First-principles data

monoclinic Sr₁₂CoMo₁₁O₄₈ [No. 5] | r2SCAN+U (remark: the magnetic order is undecided) | site magnetic moment (max.): 1.76 μ_B | μ_0M_s: 0.03 T | energy of the lowest non-ferromagnetic order relative to the ferromagnetic state: 0.0 meV per magnetic atom
tetragonal GaAlSe₃ [No. 141] | hybrid DFT (HSE06) | calculated energy band gap: 1.81 eV
trigonal Ca₂YAu₂O₄Cl [No. 164] | DFT (r2SCAN) | rigidity modulus: 24 GPa | E: 65 GPa
monoclinic Sr₂CaAl₂As₂P₂ [No. 15] | hybrid DFT (HSE06) | calculated energy band gap: 1.95 eV
tetragonal Lu₂CuAl [No. 123] | DFT (r2SCAN) | compression modulus: 78 GPa
orthorhombic BeS (beryllium monosulfide) [No. 62] | rev-vdW-DF2 | formation energy per atom: -1.05 eV/atom; vs observed: BeS (F-43m): formation enthalpy = -233.9 kJ/mol (298 K)
orthorhombic MgB₁₂C₂ [No. 74] | hybrid DFT (HSE06) | calculated E_g (direct): 3.09 eV
trigonal Mg₇Cd₅O₁₂ [No. 164] | hybrid DFT (HSE06) | calculated E_g (direct): 1.58 eV | calculated E_g (with SOC): 1.57 eV
monoclinic Mn₂FeNiAl₄ [No. 12] | DFT (r2SCAN) | formation energy per atom: -0.35 eV/atom
tetragonal Ba₄₀RuBi₁₆O₁₅ [No. 107] | hybrid DFT (HSE06) | calculated energy band gap: 0.73 eV
monoclinic Ba₂Te₃Se₃ [No. 8] | the study of doping limits (r2SCAN, against HSE06's band edges) | p-type dopability limit above the valence band edge: 0.08 eV
orthorhombic La₂SnS₅ [No. 55], (100) surface plane | r2SCAN+rVV10 | E_surf: 0.63 J/m^2
UBC [I41/amd] | DFT (r2SCAN) | volume per atom: 12.2 Å3/atom
rhombohedral Li₂Ti₅B₁₂ [No. 166] | r2SCAN+rVV10 | volume per atom: 9.1 Å3/atom
orthorhombic CsRbBa₃RhTa₃O₁₃ [No. 63] | r2SCAN+rVV10 | compression modulus: 112 GPa
CoSn3Br3 [P21/m] | r2SCAN+rVV10 | rigidity modulus: 15 GPa | E: 38 GPa